First-principles data

Cu diffusion along the Σ7 (21-30)[0001] symmetric tilt grain boundary in hcp Ru / PBEsol (remark: the same calculation in r2SCAN missed its lab check) / energy difference between substitutional Cu and the most stable state of Cu there 0.00 eV / energy difference between the substitutional Cu–vacancy pair on Ru sites and the most stable state of Cu there 0.85 eV / interstitial or interstitialcy Cu defect energy, with the most stable Cu state there as zero 0.95 eV